| formula | symmetry | theory | formation energy [eV atom⁻¹] |
|---|---|---|---|
| strontium cobalt nitride (SrCoN) | P4/mmm | r2SCAN meta-GGA | -0.59 |
| BaS3 (barium trisulfide) | P-42_1m | r2SCAN meta-GGA | -1.28 |